Simulation summary

Calculations on Ni5ZnSe (P4/mmm) with AM05 yield a formation energy per atom of -0.15 eV/atom.

Calculations on YAgAu2 (P4/mmm) with PET-OMAD-S (machine-learned potential) yield a formation energy per atom of -0.44 eV/atom.

With MACE-MPA-0 (machine-learned potential), we obtain for Al3GaN4 (Amm2) a formation energy per atom of -1.19 eV/atom.

With LDA, we obtain for Mo3S3Se2Te (Cm) (remark: doubtful: it includes the strain energy of another functional's geometry) a formation energy per atom of -0.85 eV/atom.

With PET-MAD-S 1.6 (machine-learned potential), we obtain for Li3Tl2Br5 (C2/m) a formation energy per atom of -1.53 eV/atom.

With r2SCAN+SOC, we obtain for HfTiPd4Al2 (P-6m2) a formation energy per atom of -0.77 eV/atom.

Calculations on HfNbTa2Ge2 (Cmcm) with rev-vdW-DF2 (remark: doubtful: it includes the strain energy of another functional's geometry) yield a formation energy per atom of -0.45 eV/atom.

Calculations on Ga4B2As3Sb3 (P3m1) with PBEsol yield a formation energy per atom of 0.19 eV/atom.

Calculations on Ti2Co3NiAl6 (I4mm) with r2SCAN yield a formation energy per atom of -0.52 eV/atom.

Calculations on YAl3Si2O10 (Pnn2) with PBEsol yield a formation energy per atom of -3.00 eV/atom.

Calculations on ZrAg5Sb (P4/mmm) with r2SCAN yield a formation energy per atom of 0.18 eV/atom.

Calculations on SrRuHgH6 (R3m) with WC yield a formation energy per atom of -0.25 eV/atom.